PET-MAD-S 1.6 (machine-learned potential) run on PbZnS2 (space group P3m1) (remark: without LO-TO splitting) finished: highest zone-center phonon = 299 cm-1
DFT (PBEsol) run on Sr2RhMnN (space group P4/mmm) (remark: without LO-TO splitting) finished: highest zone-center phonon = 755 cm-1